Simulation summary

| compound | system | functional | remark | occupied Kohn-Sham level of H relative to the CBM, charge state -1 [eV] |
|---|---|---|---|---|
| H interstitial in amorphous In-Ga-Zn-O (In:Ga:Zn = 1:4:1) | averaged over 4 sites, each with 2 Ga neighbours | DFT-HSE06 | a learned potential made the glass; probably too shallow; leaves out levels buried in the valence band | -2.37 |
| H interstitial in amorphous In-Ga-Zn-O (In:Ga:Zn = 5:1:6) | averaged over 4 sites, each with 2 Zn neighbours | DFT-HSE06 | a learned potential made the glass; probably too shallow; leaves out levels buried in the valence band | -1.68 |